Crystal, Functional, Remark, Result
TiSi-terminated Ti₅Si₃ (0001) covered by CuZn (110), r2SCAN+rVV10, -, interface separation energy 2.83 J/m²; adhesion energy W_ad (capped at twice the metal's surface energy) 2.83 J/m²; equilibrium wetting angle θ_eq 41 deg; interfacial spacing d 1.83 Å
Hf₃AlN (021) (Cmcm) on an AgAlS₂ (101) (I-42d) substrate, r2SCAN+rVV10, this method failed a lab check: work of separation, work of separation per unit area 2.44 J/m²
GaP (110) (F-43m) on a CuBr (110) (F-43m) substrate, r2SCAN+rVV10, -, work of separation per unit interface area 1.13 J/m²; shortest interatomic distance across the interface 2.17 Å; interfacial dipole 0.02 eV
CaTi₂O₄ (001) (Cmcm) on a Si₃Ge (210) (P-4m2) [diamond structure (310)] substrate, r2SCAN+rVV10, this method failed a lab check: work of separation, work of separation per unit area 1.84 J/m²
PtCoO₂ (11-20) (R-3m) on a Ca₂Ge (100) (Pnma) substrate, r2SCAN+rVV10, this method failed a lab check: work of separation, work of separation per unit area 2.61 J/m²
R-3m B6P(0001) on R-3m Ca2Pt3O8(0001), r2SCAN+rVV10, -, work of separation per unit area 3.97 J/m²; shortest interatomic distance across the interface 1.39 Å
LiZnN (110) (F-43m) on a CdSe (110) (F-43m) substrate, r2SCAN+rVV10, -, work of separation per unit area 0.93 J/m²; shortest interatomic distance across the interface 2.22 Å; interfacial dipole -1.15 eV
ZnTiO₃ (10−14) covered by Sn (100), r2SCAN+rVV10, this method failed a lab check: a work of adhesion's change between two substrates, interface separation energy 0.54 J/m²; adhesion energy W_ad (capped at twice the metal's surface energy) 0.54 J/m²; equilibrium wetting angle θ_eq 95 deg
MnPt (001) (P4/mmm) on a BaS (100) (Fm-3m) substrate, r2SCAN+rVV10, this method failed a lab check: work of separation, work of separation per unit area 1.20 J/m²
Fd-3m ZnFe2O4(100) on F-43m InAs(100), r2SCAN+rVV10, -, work of separation per unit area 1.71 J/m²; shortest interatomic distance across the interface 2.13 Å; interfacial dipole 1.43 eV
C49-structured TiSi₂ (010) covered by CuAu (101), r2SCAN+rVV10, -, interface separation energy 2.95 J/m²; adhesion energy W_ad (capped at twice the metal's surface energy) 2.81 J/m²; equilibrium wetting angle θ_eq 0 deg; interfacial spacing d 1.77 Å
Im-3m Mo(100) on P42/mmc PtS(101), r2SCAN+rVV10, this method failed a lab check: work of separation, work of separation per unit area 3.30 J/m²
Zr-terminated ZrB₂ (0001) covered by Au (001), r2SCAN+rVV10, -, interface separation energy 4.32 J/m²; adhesion energy W_ad (capped at twice the metal's surface energy) 2.79 J/m²; equilibrium wetting angle θ_eq 0 deg; interfacial spacing d 2.33 Å
TaAs (101) (I4₁md) on a Ti₂N (110) (P4₂/mnm) substrate, r2SCAN+rVV10, -, work of separation per unit area 3.99 J/m²; shortest interatomic distance across the interface 2.48 Å; contact potential difference Φ(film) − Φ(substrate) 2.06 eV
ZrTe (11-20) (P-6m2) on a NbGe₂ (10-10) (P6₂22) substrate, r2SCAN+rVV10, -, work of separation per unit area 2.09 J/m²; shortest interatomic distance across the interface 2.70 Å; contact potential difference Φ(film) − Φ(substrate) -0.11 eV
MoS₂ (0001) (R3m) on a CdSe (10-10) (P6₃mc) substrate, r2SCAN+rVV10, -, work of separation per unit area 0.26 J/m²; shortest interatomic distance across the interface 3.32 Å; interfacial dipole -0.12 eV